compound & space group & system & experiment & functional & remark & energy of formation [eV/atom] \\
\hline
hexagonal Cs4RbKSb2 & No. 187 & - & - & HSE & - & -0.44 \\
trigonal ordered In0.625Ga0.375Se & No. 156 & - & - & rSCAN & doubtful: it includes the strain energy of another functional's geometry & -0.66 \\
tetragonal Co2VGeSi2 & No. 123 & - & - & LDA & doubtful: it includes the strain energy of another functional's geometry & -0.34 \\
orthorhombic MgHg3STe3 & No. 25 & - & - & r²SCAN & - & -0.45 \\
hexagonal Ba3Ta2O3S4 & No. 173 & - & - & BEEF-vdW & - & -2.27 \\
VSn2Se6 & P-31m & - & - & rVV10 & not the ground state; doubtful & -0.37 \\
tetragonal Mg2HfPb & No. 123 & - & - & MACE-MPA-0 (machine-learned potential) & - & 0.01 \\
hexagonal Mo3Rh2Ni & No. 187 & - & - & vdW-DF-cx & doubtful: it includes the strain energy of another functional's geometry & -0.02 \\
Chevrel-phase Mo3Te4 & - & - & - & r2SCAN+SOC & doubtful: it includes the strain energy of another functional's geometry & -0.30 \\
rhombohedral CaScS2 & No. 166 & - & - & HSE & - & -2.13 \\
Ba2Ca2Hg2AsPBi2 & Cm & - & - & SOGGA & - & -0.80 \\
tetragonal BeMnTe2 & No. 122 & - & - & HSE & not the ground state & -0.58 \\
rhombohedral Fe8Al3 & No. 166 & spins ferromagnetic & - & LDA & doubtful: it includes the strain energy of another functional's geometry & -0.18 \\
monoclinic HfNb2Sn & No. 11 & - & - & GGA-PBEsol & - & -0.21 \\
monoclinic RuPd2NiSi4 & No. 6 & - & - & SevenNet-l3i5 (machine-learned potential) & - & -0.54 \\
rhombohedral GaAl2B2P5 & No. 160 & - & - & r²SCAN & - & -0.35 \\
MgPd6Al & P4/mmm & - & - & PET-OMAD-S (machine-learned potential) & - & -0.55 \\
hexagonal Y8Au & No. 189 & - & - & SevenNet-l3i5 (machine-learned potential) & - & -0.19 \\
tetragonal Ta2MnPd9 & No. 139 & I4/mmm order with 56% unlike pairs & - & r²SCAN & - & -0.48 \\
trigonal CaZrN2O8 & No. 147 & - & - & MACE-MPA-0 (machine-learned potential) & - & -1.34 \\
rhombohedral Sc3S & No. 167 & - & - & GGA-PBEsol & - & -0.91 \\
trigonal SrRuTeO6 & No. 162 & - & - & r²SCAN & - & -1.58 \\
monoclinic PbBeSSe & No. 8 & - & - & r²SCAN & doubtful: it includes the strain energy of another functional's geometry & -0.68 \\
orthorhombic RuSi & No. 59 & - & RuSi (phase not stated): formation enthalpy = -84.5 kJ/mol (298 K) & MACE-MPA-0 (machine-learned potential) & doubtful: it relaxed to a cell whose proportions differ from the given one's by over 8% & -0.46 \\